Computed values

formula, case, functional, remark, transition level above valence band of orthorhombic Hf0.5Zr0.5O2 (+1/0) [eV]
missing oxygen atom near the interface of o-Hf0.5Zr0.5O2(100) on a-SiO2, "5.7 Å into orthorhombic Hf0.5Zr0.5O2 from interface 2, site bonded to 2 Hf + 1 Zr", DFT (r2SCAN), one site in one model; a metastable level in HSE06; a nearby site is lower; a lower state of another sort isn't counted; the same calculation in HSE06 missed its lab check, 3.25